When tetragonal tungsten disilicide [I4/mmm] is calculated with RPBE, the change in equilibrium volume relative to rev-vdW-DF2 is 1.6 %.